Computed values

At the MACE-MPA-0 (machine-learned potential) level, orthorhombic V₅Sn [Cmmm] shows a θD from elastic constants of 394.3 K.

At the DFT-PBEsol level, monoclinic TaW₂Mo₈ [C2/m] shows a θD from elastic constants of 430.6 K.

According to DFT-PBEsol, orthorhombic BaIrP [Cmce] has a θD from elastic constants of 237.9 K.

At the DFT-PBEsol level, FeNi5W2 [I4/mmm] shows a θD from elastic constants of 400.2 K and a highest phonon frequency at q = 0 for the cell used in the calculation of 258.9 cm^-1.

According to DFT-PBEsol, monoclinic Cs₂SrSn₂Se₄ [C2/m] has a θD from elastic constants of 149.6 K.

At the DFT-HSE06 level, rhombohedral ZnCdSn₂O₆ [R3] shows a θD from elastic constants of 496.5 K.

At the PET-MAD-S 1.6+D3(BJ) (machine-learned potential) level, InGaSe2Te2 [P1] shows a θD from elastic constants of 177.4 K.

At the DFT-PBEsol level, Li2Ba2SbBi [P-6m2] shows a θD from elastic constants of 218.6 K.

According to DFT-PBEsol, tetragonal WRu₃ [I4/mmm] has a θD from elastic constants of 493.8 K.

According to DFT-PBEsol, trigonal Pb₆STe₅ [P-3m1] has a θD from elastic constants of 189.6 K.

According to DFT (LDA), Ba2AgCuO4 [P4/mmm] has a θD from elastic constants of 407.2 K.

According to DFT-PBEsol, orthorhombic Pd₅Ag₃ [Cmmm] has a θD from elastic constants of 284.8 K.

At the DFT-HSE06 level, orthorhombic In₃AlP₂As₂ [Fmm2] shows a θD from elastic constants of 310.7 K.

At the DFT-PBEsol level, rhombohedral La₂AsTe [R-3m] shows a θD from elastic constants of 247.3 K.

According to DFT-PBEsol, CrIrAl2 [Fm-3m] has a θD from elastic constants of 438.7 K.

At the DFT-PBEsol level, monoclinic TiCoNi₂Si₂ [P2₁/m] shows a θD from elastic constants of 526.5 K.